- the reaction Mo(PhMe)2* → Mo(cyclo[C(CH2)CHCHCHCHCH])(PhMe)* + H* on Mo(110) precovered with 1.1 PhMe per nm², 1.75 nm² cell: RPBE//rev-vdW-DF2 (remark: the barrier may be far too high, as the path may not begin at the reactant's lowest pose) difference in gas-referenced transition-state energy between the covered and clean surfaces (covered − clean) 0.52 eV
- step Ir(CH₂CHCH₂)₃* + H* → Ir(CH₂CHCH₂)₂* + CH₃CHCH₂* on Ir(211) with a preadsorbed H coverage of 5.5 nm⁻², 1.82 nm² cell: rev-vdW-DF2 (remark: this method missed its lab check on clean surfaces' barriers; only an estimate, as no saddle converged; the clean surface's cell may differ in width; the clean surface's value is doubtful) difference in gas-referenced transition-state energy between the covered and clean surfaces (covered − clean) 1.57 eV
- loss of one H atom from adsorbed (CH₃)₃CNH₂ to the Ru(0001) surface, leaving CH₃C(CH₂)(CH₃)NH₂* and H*, at a CO precoverage of 7.9 per nm², 1.02 nm² cell: RPBE//rev-vdW-DF2 difference in gas-referenced transition-state energy between the covered and clean surfaces (covered − clean) 0.87 eV
- reaction Rh(hfac)(CO)2* → Rh(hfac)(CO)* + CO* on Rh(211) precovered with 5.6 CO per nm², 1.78 nm² cell, hfac: hexafluoroacetylacetonate: RPBE//rev-vdW-DF2 (remark: it binds differently on the clean surface) difference in gas-referenced transition-state energy between the covered and clean surfaces (covered − clean) 2.92 eV